formula	space group	case	theory	remark	result
C3 Ge1 Si4	P-43m	-	LDA	doubtful	density of states within about 0.4 eV of the Fermi level 0.098 states/eV per atom
Hf3Fe3Pb2Ge	P-6	-	MS2	doubtful: it includes the strain energy of another functional's geometry	formation energy -0.17 eV per atom
(111) Cu3 Ni1 surface	Pm-3m	8.2-Å-thick slab	WC	-	work function 4.97 eV
HfTiSi2	P21/m	(010) surface, 5.5 Å film	LDA	-	work function 4.21 eV